| Formula | Symmetry | System | Functional | Remark | Result |
|---|---|---|---|---|---|
| monoclinic hafnium dioxide | - | N–Ta defect pair (NO–TaHf) | HSE | N_O–Ta_Hf(+6) has rearranged away from the named sites; N_O–Ta_Hf(+6) may not be converged; the host may rearrange around N_O(+6); N_O(+6) may not be converged | Eb (isolated defects minus complex) for Fermi level at the host's own trapped hole's level -1.38 eV |
| monoclinic ZrO2 | P21/c | Cl on O's site next to La on Zr's site | PBE0 | - | Eb (isolated defects minus complex) for (Cl_O-La_Zr)^+2 formed from Cl_O^+2 + La_Zr^0 0.97 eV; Eb (isolated defects minus complex) for (Cl_O-La_Zr)^0 formed from Cl_O^+1 + La_Zr^-1 0.66 eV; Eb (isolated defects minus complex) for (Cl_O-La_Zr)^-1 formed from Cl_O^0 + La_Zr^-1 0.62 eV |